compound & space group & system & method & remark & result \\
\hline
Li$_4$PbSb$_2$ & R$\bar{3}$m, no. 166 & - & r²SCAN & - & cell volume per atom 23 Å3/atom \\
Sc$_4$In$_2$AlN$_7$ & R3m, no. 160 & - & GGA-PBEsol & - & Debye temperature Θ$_D$ from the average sound velocity 704.5 K \\
Fe3GaSn2 & P6/mmm & - & BEEF-vdW & - & magnetic moment 0.0 μB per atom \\
Sc$_3$ZnAl$_2$ & P4/mmm, no. 123 & -3% biaxial strain in the (110) plane & HSEsol & - & frequency of the lowest Γ-point optical mode (negative values denote imaginary frequencies) 131.9 cm-1 \\
Ba$_2$CrSbO$_6$ & Fm$\bar{3}$m, no. 225 & - & N12 & without LO-TO splitting & highest-frequency Γ mode without LO–TO splitting 743 cm-1 \\
B20 RuGe & P2$_1$3, no. 198 & +1.5% biaxial strain in the (111) plane & GGA-PBEsol & without LO-TO splitting & highest-frequency Γ mode without LO–TO splitting 300 cm-1 \\
RuGe$_2$ & C2/m, no. 12 & - & r2SCAN+SOC & - & cell volume per atom 16 Å3/atom \\
MoCuAl2 & P4/mmm & - & EAM (force field) & doubtful: it relaxed to a cell whose proportions differ from the given one's by over 8% & frequency of the lowest Γ-point optical mode (negative values denote imaginary frequencies) 122.6 cm-1 \\